Calculated properties

With rev-vdW-DF2, we obtain for CH3CH2O(ads) on Ru(0001) precovered with cyclopentadienyl (Cp) groups at 1.9 per nm² (1.59 nm² cell) (remark: this method missed its lab check on clean surfaces; the clean surface's cell may differ in width) a change in adsorption energy from the clean surface (positive if weaker) of 0.20 eV.

With optB88-vdW//rev-vdW-DF2, we obtain for MoO2Cl2* on CH3-precovered Mo(110), 3.6 CH3 nm⁻² (1.12 nm² cell) (remark: the same calculation in rev-vdW-DF2 missed its lab check on clean surfaces; it may split as it lands) a change in adsorption energy from the clean surface (positive if weaker) of 0.41 eV.